Simulation summary

According to r²SCAN+rVV10, the monoclinic FeSbSe (010) surface (space group P2₁/c) (spin polarisation off) has a VBM depth below vacuum of 4.8 eV. As measured, InAs (F-43m) has an ionisation energy of 5.42 eV. According to r²SCAN+rVV10, the (100) surface of InAs (space group P42/mnm) has a VBM depth below vacuum of 5.2 eV. According to r²SCAN+U, the monoclinic Bi₃FeO₇ (10-2) surface (space group P2₁) has a VBM depth below vacuum of 5.3 eV. According to r2SCAN meta-GGA, the tetragonal Ba₂MgGe₂O₇ (101) surface (space group P-42₁m) has a VBM depth below vacuum of 5.4 eV. At the r²SCAN+rVV10 level, a (102)-oriented surface of monoclinic Ag₂SO₃ (silver(I) sulfite) (space group P2₁/c) shows a VBM depth below vacuum of 6.0 eV. At the r2SCAN meta-GGA level, the triclinic dimagnesium diborate (10-2) surface shows a VBM depth below vacuum of 6.1 eV. At the r2SCAN meta-GGA level, the orthorhombic ZnAlON (010) surface (space group Pmc2₁) shows a VBM depth below vacuum of 5.7 eV. At the r²SCAN+rVV10 level, the rhombohedral TlBS₂ (0001) surface (space group R-3m) shows a VBM depth below vacuum of 5.7 eV. At the r²SCAN+U+rVV10 level, the monoclinic Nd₄Cu₂O₇ (101) surface (space group C2/m) (remark: 4f levels left out) shows a VBM depth below vacuum of 5.0 eV. According to r2SCAN meta-GGA, the (01-12) surface of Sc2(CN2)3 (space group R-3c) has a VBM depth below vacuum of 6.6 eV. According to r²SCAN+rVV10, a (110)-oriented surface of orthorhombic Si₂ON₂ (disilicon dinitride oxide) (space group Cmc2₁) has a VBM depth below vacuum of 6.9 eV. At the r2SCAN meta-GGA level, the (110) surface of YBO3 (space group Cmcm) shows a VBM depth below vacuum of 6.4 eV. At the r2SCAN meta-GGA level, the rhombohedral Lu₆TeO₁₂ (0001) surface (space group R-3) shows a VBM depth below vacuum of 6.2 eV. According to r²SCAN+rVV10, the GdFeO3-type lanthanum titanium trioxide (001) surface has a VBM depth below vacuum of 2.8 eV. According to r2SCAN meta-GGA, the triclinic CaNbO₄ (110) surface (space group P-1) has a VBM depth below vacuum of 6.2 eV. At the r2SCAN meta-GGA level, the (110) surface of In11S16 (space group P-4m2) shows a VBM depth below vacuum of 6.0 eV. At the r2SCAN meta-GGA level, the orthorhombic AgHgAsO₄ (111) surface (space group Cmcm) shows a VBM depth below vacuum of 6.4 eV. At the r²SCAN+rVV10 level, the (100) surface of IrSbSe4 (space group C2/m) shows a VBM depth below vacuum of 5.6 eV. According to r²SCAN+rVV10, the tetragonal CuIn₂AsTe₂ (001) surface (space group I-4m2) has a VBM depth below vacuum of 4.9 eV. At the r2SCAN meta-GGA level, the rhombohedral Sr₄PdO₆ (11-20) surface (space group R-3c) shows a VBM depth below vacuum of 3.6 eV. At the r²SCAN+U+rVV10 level, the monoclinic Ba₂TiOF₆ (001) surface (space group C2/m) shows a VBM depth below vacuum of 8.2 eV. According to r2SCAN meta-GGA, the orthorhombic Sr₃Hf₂O₇ (100) surface (space group Cmc2₁) has a VBM depth below vacuum of 4.3 eV. According to r²SCAN+rVV10, a (100)-oriented surface of orthorhombic Hf₃N₄ (trihafnium tetranitride) (space group Pnma) has a VBM depth below vacuum of 6.0 eV. At the r2SCAN meta-GGA level, the rhombohedral Tb₇NiI₁₂ (11-20) surface (space group R-3) (remark: 4f levels left out) shows a VBM depth below vacuum of 4.0 eV.